diamond cubic silicon [#227], nearest-neighbor Pt_Si–In_Si pair, lowest-energy configuration for each charge state
functional: DD-r2SCAN
(1+/0) thermodynamic transition level above the valence band edge: 0.41 eV
pressure coefficient of ε(+1/0) − EV: 0 meV/GPa
pressure coefficient of the energy separation from the (+1/0) level up to the CBM: -17 meV/GPa

m-zirconia, N_O defect, 3-fold Zr-coordinated O site, mean distance 2.09 Å, total magnetic moment 1 μB for q = +4 and 0 μB for q = +3, metastable configuration for q = +4
functional: HSE06
remark: it has rearranged away from the named sites; one charge is never the lowest (negative U); the spin is unsure
(4+/3+) thermodynamic transition level above the valence band edge: 1.47 eV
(4+/3+) thermodynamic transition level below the conduction band edge: 3.82 eV

IGZO (InGaZnO₄) [#10], nearest-neighbor Oᵢ–Al_Ga pair, ordered cations, spin moment of 0 μB in the +2 charge state and 1 μB in the +1 charge state
functional: HISS
remark: this method missed its lab check
(2+/1+) thermodynamic transition level above the valence band edge: 0.94 eV
(2+/1+) thermodynamic transition level below the conduction band edge: 3.10 eV

monoclinic gallium oxide, nearest-neighbor Hᵢ–C_O pair, 3-fold Ga-coordinated O site, mean distance 1.91 Å, total magnetic moment 0 μB for q = +1 and 1 μB for q = 0, metastable configuration for q = +1
functional: DD-r2SCAN
remark: one charge is never the lowest (negative U)
(1+/0) thermodynamic transition level above the valence band edge: 3.22 eV
(1+/0) thermodynamic transition level below the conduction band edge: 2.32 eV

zinc-blende gallium arsenide, nearest-neighbor Vac_Ga–Si_As pair, net spin moment: 0 μB for charge 0, 1 μB for charge -1
functional: r2SCAN
remark: it has rearranged away from the named sites; the same atoms are lower as another defect; one charge is never the lowest (negative U); this method missed its lab check
(0/1−) thermodynamic transition level above the valence band edge: 0.26 eV
(0/1−) thermodynamic transition level below the conduction band edge: 0.70 eV

MgAl2O4 spinel [Fd-3m], Ce on Mg's site
functional: DD-RSH-CAM
remark: less sure for a partly filled d or f shell; the host's gap may be too wide; not checked against measurements
(2+/1+) thermodynamic transition level above the valence band edge: 3.97 eV
(2+/1+) thermodynamic transition level below the conduction band edge: 5.26 eV
(1+/0) thermodynamic transition level above the valence band edge: 8.92 eV
(1+/0) thermodynamic transition level below the conduction band edge: 0.32 eV

monoclinic hafnium oxide, nearest-neighbor Ta_Hf–S_O pair, lowest-energy configuration for each charge state
functional: HSE06
remark: its two charges lie on unlike sites or axes; not checked against measurements
(1+/0) thermodynamic transition level above the valence band edge: 4.31 eV
pressure coefficient of ε(+1/0) − EV: 11 meV/GPa
pressure coefficient of the energy separation from the (+1/0) level up to the CBM: -10 meV/GPa

ordered Hf₀.₅Zr₀.₅O₂ [#7], Fe_Hf defect, μ_tot(q = +2) = 4 μB, μ_tot(q = +1) = 5 μB, q = +2 in a metastable atomic configuration
functional: HISS
remark: the same atoms are lower as another defect; may be a broken-symmetry spin state; the spin is unsure; the host itself traps this carrier about as well; this method missed its lab check
(2+/1+) thermodynamic transition level above the valence band edge: 0.87 eV
(2+/1+) thermodynamic transition level below the conduction band edge: 5.62 eV

Al adatom, S side, on free-standing monolayer Janus 2H-WSSe
functional: r2SCAN+rVV10
remark: a shallow level, mostly set by the cell's size; depends on the cell's size; such values missed their lab check
(1+/0) thermodynamic transition level above the valence band edge: 1.42 eV
(1+/0) thermodynamic transition level below the conduction band edge: 0.43 eV
(+1/0) charge transition level relative to the vacuum level: -4.25 eV

B-niobium pentoxide, Ptᵢ defect
functional: DD-RSH-CAM
remark: a lower state may be missing; spin-orbit coupling matters here, and is left out; less sure for a partly filled d or f shell; this method missed its lab check
(4+/2+) thermodynamic transition level above the valence band edge: 3.19 eV
(4+/2+) thermodynamic transition level below the conduction band edge: 1.63 eV

alpha-gallium nitride, nearest-neighbor P_N–Mg_Ga pair, lowest-energy configuration for each charge state
functional: r2SCAN
remark: the pair may not be bound; not checked against measurements
(0/1−) thermodynamic transition level above the valence band edge: 0.66 eV
pressure coefficient of ε(0/-1) − EV: 3 meV/GPa
pressure coefficient of the energy separation from the (0/-1) level up to the CBM: 33 meV/GPa

sellaite (magnesium fluoride), Au_Mg defect
functional: G₀W₀@r2SCAN + r2SCAN relaxation energies
remark: spin-orbit coupling matters here, and is left out; less sure for a partly filled d or f shell; an unsure finite-size correction; the host's gap may be too narrow; not converged with the cell's size; not checked against measurements
(1−/3−) thermodynamic transition level above the valence band edge: 10.12 eV